DFT results

formula  space group  case  functional  result  lab value
Na2B5C2N3  C2221  neutral missing N atom (VN)  r2SCAN  net magnetic moment of the vacancy supercell relative to the pristine supercell 1 μ_B  -
AlB2-type NbB2  -  -  r2SCAN  D_calc 6.86 g/cm^3; energy relative to competing phases 2 meV/atom; cohesive energy per atom 7.00 eV atom⁻¹; D(EF) 0.33 per eV per atom  density 6.97 g/cm³ (hexagonal), cohesive energy 7.05 eV per atom (hexagonal, atomization energy from thermochemical data at 298 K)
alpha-VO(SO4)  P4/n  (001)-oriented surface  r²SCAN+U+rVV10  IP 6.76 eV  -
Tb3ScS6  Ia-3  -  r2SCAN  shear modulus of elasticity 30 GPa; E-modulus 79 GPa  -
Ca2LaYGa2O8  Pmc21  -  HSE06  computed direct gap Eg^dir 5.64 eV  -
Na2Ba3HgPo2Te2  R-3m  neutral missing Te atom (VTe), tellurium chemical potential at its upper limit  r²SCAN+rVV10  defect formation energy 4.75 eV  -
Rb2GdScO4  P2/c  -  r²SCAN+rVV10  E_form -2.95 eV atom⁻¹  -
CaAs2O6  C2/c  (001)-oriented surface  r2SCAN  surface formation energy 0.66 J m⁻²  -